We ran transition-state theory on PBE0-D3(BJ) on the gas-phase reaction Nb(NtBu)(OiPr)3 → Nb(NtBu)H(OiPr)2 + Me2CO (remark: not checked against measurements; the saddle lies below the separated products) and found that its common logarithm of the unimolecular rate coefficient in the high-pressure limit (s⁻¹), 200 °C is -7.1, its common logarithm of the unimolecular rate coefficient in the high-pressure limit (s⁻¹), 300 °C is -3.4 and its common logarithm of the unimolecular rate coefficient in the high-pressure limit (s⁻¹), 400 °C is -0.8.

When the gas-phase reaction SnH3(NiPr2) → SnH4 + iPrN=CMe2 is calculated with transition-state theory on r²SCAN-D4//PBE0-D3(BJ) (remark: not checked against measurements), the common logarithm of the unimolecular rate coefficient in the high-pressure limit (s⁻¹), 200 °C is -11.0, the common logarithm of the unimolecular rate coefficient in the high-pressure limit (s⁻¹), 300 °C is -6.7 and the common logarithm of the unimolecular rate coefficient in the high-pressure limit (s⁻¹), 400 °C is -3.7.

When the gas-phase reaction BiH2I → BiH + HI is calculated with transition-state theory on CCSD(T)//ωB97M-V (remark: not checked against measurements; the products need a change of spin), the common logarithm of the unimolecular rate coefficient in the high-pressure limit (s⁻¹), 200 °C is -1.5, the common logarithm of the unimolecular rate coefficient in the high-pressure limit (s⁻¹), 300 °C is 1.2 and the common logarithm of the unimolecular rate coefficient in the high-pressure limit (s⁻¹), 400 °C is 3.1.

We ran transition-state theory on CCSD(T)//PBE0-D3(BJ) on the gas-phase reaction Hf(nPr)Cl3 → HfHCl3 + propene (remark: not checked against measurements; the saddle lies below the separated products) and found that its common logarithm of the unimolecular rate coefficient in the high-pressure limit (s⁻¹), 200 °C is -0.4, its common logarithm of the unimolecular rate coefficient in the high-pressure limit (s⁻¹), 300 °C is 1.9 and its common logarithm of the unimolecular rate coefficient in the high-pressure limit (s⁻¹), 400 °C is 3.6.

We ran transition-state theory on ωB97M-V//PBE0-D3(BJ) on the gas-phase reaction GeCl3(NHtBu) → GeCl3(NH2) + Me2C=CH2 (remark: not checked against measurements) and found that its common logarithm of the unimolecular rate coefficient in the high-pressure limit (s⁻¹), 200 °C is -15.6, its common logarithm of the unimolecular rate coefficient in the high-pressure limit (s⁻¹), 300 °C is -10.4 and its common logarithm of the unimolecular rate coefficient in the high-pressure limit (s⁻¹), 400 °C is -6.8.

We ran transition-state theory on r²SCAN-D4//PBE0-D3(BJ) on the gas-phase reaction Sb(NiPr2)3 → Sb(NHiPr)(NiPr2)2 + propene (remark: not checked against measurements) and found that its common logarithm of the unimolecular rate coefficient in the high-pressure limit (s⁻¹), 200 °C is -15.1, its common logarithm of the unimolecular rate coefficient in the high-pressure limit (s⁻¹), 300 °C is -10.1 and its common logarithm of the unimolecular rate coefficient in the high-pressure limit (s⁻¹), 400 °C is -6.7.

When the gas-phase reaction Mo(OiPr)6 → MoH(OiPr)5 + Me2CO is calculated with transition-state theory on ωB97M-V//PBE0-D3(BJ) (remark: not checked against measurements), the common logarithm of the unimolecular rate coefficient in the high-pressure limit (s⁻¹), 200 °C is -6.1, the common logarithm of the unimolecular rate coefficient in the high-pressure limit (s⁻¹), 300 °C is -2.8 and the common logarithm of the unimolecular rate coefficient in the high-pressure limit (s⁻¹), 400 °C is -0.4.

We ran transition-state theory on CCSD(T)//PBE0-D3(BJ) on the gas-phase reaction B(OtBu)3 → B(OH)(OtBu)2 + Me2C=CH2 (remark: not checked against measurements) and found that its common logarithm of the unimolecular rate coefficient in the high-pressure limit (s⁻¹), 200 °C is -13.0, its common logarithm of the unimolecular rate coefficient in the high-pressure limit (s⁻¹), 300 °C is -8.1 and its common logarithm of the unimolecular rate coefficient in the high-pressure limit (s⁻¹), 400 °C is -4.7.

We ran transition-state theory on ωB97M(2)//PBE0-D3(BJ) on the gas-phase reaction GeMe3(OiPr) → GeHMe3 + Me2CO (remark: not checked against measurements) and found that its common logarithm of the unimolecular rate coefficient in the high-pressure limit (s⁻¹), 200 °C is -15.5, its common logarithm of the unimolecular rate coefficient in the high-pressure limit (s⁻¹), 300 °C is -10.6 and its common logarithm of the unimolecular rate coefficient in the high-pressure limit (s⁻¹), 400 °C is -7.0.

When the gas-phase reaction SiF3(NEtMe) → SiF3(NHMe) + C2H4 is calculated with transition-state theory on r²SCAN-D4//PBE0-D3(BJ) (remark: not checked against measurements), the common logarithm of the unimolecular rate coefficient in the high-pressure limit (s⁻¹), 200 °C is -18.4, the common logarithm of the unimolecular rate coefficient in the high-pressure limit (s⁻¹), 300 °C is -12.8 and the common logarithm of the unimolecular rate coefficient in the high-pressure limit (s⁻¹), 400 °C is -8.8.

We ran transition-state theory on PBE0-D3(BJ) on the gas-phase reaction SiMe3(vinyl) → SiHMe3 + C2H2 (remark: not checked against measurements) and found that its common logarithm of the unimolecular rate coefficient in the high-pressure limit (s⁻¹), 200 °C is -26.5, its common logarithm of the unimolecular rate coefficient in the high-pressure limit (s⁻¹), 300 °C is -19.5 and its common logarithm of the unimolecular rate coefficient in the high-pressure limit (s⁻¹), 400 °C is -14.5.

We ran transition-state theory on r²SCAN-D4//PBE0-D3(BJ) on the gas-phase reaction SnH3(NH2) → SnH2 + NH3 (remark: not checked against measurements) and found that its common logarithm of the unimolecular rate coefficient in the high-pressure limit (s⁻¹), 200 °C is -7.3, its common logarithm of the unimolecular rate coefficient in the high-pressure limit (s⁻¹), 300 °C is -3.7 and its common logarithm of the unimolecular rate coefficient in the high-pressure limit (s⁻¹), 400 °C is -1.2.

We ran transition-state theory on PBE0-D3(BJ) on the gas-phase reaction SiH3(NHEt) → SiH3(NH2) + C2H4 (remark: not checked against measurements) and found that its common logarithm of the unimolecular rate coefficient in the high-pressure limit (s⁻¹), 200 °C is -19.0, its common logarithm of the unimolecular rate coefficient in the high-pressure limit (s⁻¹), 300 °C is -13.4 and its common logarithm of the unimolecular rate coefficient in the high-pressure limit (s⁻¹), 400 °C is -9.4.

We ran transition-state theory on ωB97M-V//PBE0-D3(BJ) on the gas-phase reaction Sn(OiPr)4 → Sn(OH)(OiPr)3 + propene (remark: not checked against measurements) and found that its common logarithm of the unimolecular rate coefficient in the high-pressure limit (s⁻¹), 200 °C is -13.1, its common logarithm of the unimolecular rate coefficient in the high-pressure limit (s⁻¹), 300 °C is -8.2 and its common logarithm of the unimolecular rate coefficient in the high-pressure limit (s⁻¹), 400 °C is -4.8.

We ran transition-state theory on CCSD(T)//ωB97M-V on the gas-phase reaction AlH2I → AlH + HI (remark: not checked against measurements; the saddle lies below the separated products) and found that its common logarithm of the unimolecular rate coefficient in the high-pressure limit (s⁻¹), 200 °C is -14.2, its common logarithm of the unimolecular rate coefficient in the high-pressure limit (s⁻¹), 300 °C is -9.3 and its common logarithm of the unimolecular rate coefficient in the high-pressure limit (s⁻¹), 400 °C is -5.8.

We ran transition-state theory on r²SCAN-D4//PBE0-D3(BJ) on the gas-phase reaction Ta(vinyl)F4 → TaHF4 + C2H2 (remark: not checked against measurements; the saddle lies below the separated products) and found that its common logarithm of the unimolecular rate coefficient in the high-pressure limit (s⁻¹), 200 °C is -9.6, its common logarithm of the unimolecular rate coefficient in the high-pressure limit (s⁻¹), 300 °C is -5.6 and its common logarithm of the unimolecular rate coefficient in the high-pressure limit (s⁻¹), 400 °C is -2.7.

We ran transition-state theory on CCSD(T)//PBE0-D3(BJ) on the gas-phase reaction SeH(nPr) → SeH2 + propene (remark: not checked against measurements) and found that its common logarithm of the unimolecular rate coefficient in the high-pressure limit (s⁻¹), 200 °C is -16.1, its common logarithm of the unimolecular rate coefficient in the high-pressure limit (s⁻¹), 300 °C is -10.8 and its common logarithm of the unimolecular rate coefficient in the high-pressure limit (s⁻¹), 400 °C is -7.1.

We ran transition-state theory on PBE0-D3(BJ) on the gas-phase reaction SnMe3(NMe2) → SnHMe3 + MeN=CH2 (remark: not checked against measurements) and found that its common logarithm of the unimolecular rate coefficient in the high-pressure limit (s⁻¹), 200 °C is -14.4, its common logarithm of the unimolecular rate coefficient in the high-pressure limit (s⁻¹), 300 °C is -9.5 and its common logarithm of the unimolecular rate coefficient in the high-pressure limit (s⁻¹), 400 °C is -6.1.

When the gas-phase reaction Si(NMe2)3(OEt) → Si(NMe2)3(OH) + C2H4 is calculated with transition-state theory on ωB97M(2)//PBE0-D3(BJ) (remark: not checked against measurements), the common logarithm of the unimolecular rate coefficient in the high-pressure limit (s⁻¹), 200 °C is -16.4, the common logarithm of the unimolecular rate coefficient in the high-pressure limit (s⁻¹), 300 °C is -11.1 and the common logarithm of the unimolecular rate coefficient in the high-pressure limit (s⁻¹), 400 °C is -7.4.

When the gas-phase reaction InH2(NMe2) → InH3 + MeN=CH2 is calculated with transition-state theory on CCSD(T)//PBE0-D3(BJ) (remark: not checked against measurements), the common logarithm of the unimolecular rate coefficient in the high-pressure limit (s⁻¹), 200 °C is -2.7, the common logarithm of the unimolecular rate coefficient in the high-pressure limit (s⁻¹), 300 °C is 0.1 and the common logarithm of the unimolecular rate coefficient in the high-pressure limit (s⁻¹), 400 °C is 2.1.

When the gas-phase reaction InMe2(iPr) → InHMe2 + propene is calculated with transition-state theory on ωB97M-V//PBE0-D3(BJ) (remark: not checked against measurements), the common logarithm of the unimolecular rate coefficient in the high-pressure limit (s⁻¹), 200 °C is -4.8, the common logarithm of the unimolecular rate coefficient in the high-pressure limit (s⁻¹), 300 °C is -1.7 and the common logarithm of the unimolecular rate coefficient in the high-pressure limit (s⁻¹), 400 °C is 0.4.

We ran transition-state theory on r²SCAN-D4//PBE0-D3(BJ) on the gas-phase reaction Hf(OMe)3(OEt) → Hf(OH)(OMe)3 + C2H4 (remark: not checked against measurements) and found that its common logarithm of the unimolecular rate coefficient in the high-pressure limit (s⁻¹), 200 °C is -14.9, its common logarithm of the unimolecular rate coefficient in the high-pressure limit (s⁻¹), 300 °C is -9.8 and its common logarithm of the unimolecular rate coefficient in the high-pressure limit (s⁻¹), 400 °C is -6.3.

When the gas-phase reaction GaMe2(tBu) → GaHMe2 + Me2C=CH2 is calculated with transition-state theory on r²SCAN-D4//PBE0-D3(BJ) (remark: not checked against measurements), the common logarithm of the unimolecular rate coefficient in the high-pressure limit (s⁻¹), 200 °C is -2.9, the common logarithm of the unimolecular rate coefficient in the high-pressure limit (s⁻¹), 300 °C is -0.2 and the common logarithm of the unimolecular rate coefficient in the high-pressure limit (s⁻¹), 400 °C is 1.7.

When the gas-phase reaction HfCp2(OiPr)2 → HfCp2(OH)(OiPr) + propene is calculated with transition-state theory on ωB97M(2)//PBE0-D3(BJ) (remark: not checked against measurements), the common logarithm of the unimolecular rate coefficient in the high-pressure limit (s⁻¹), 200 °C is -15.4, the common logarithm of the unimolecular rate coefficient in the high-pressure limit (s⁻¹), 300 °C is -10.3 and the common logarithm of the unimolecular rate coefficient in the high-pressure limit (s⁻¹), 400 °C is -6.6.